DFT results

PBEsol predicts that the (010) facet of orthorhombic PtPd₅Si₃ in No. 38 (11.1 Å thick film) has a work function φ of 4.78 eV.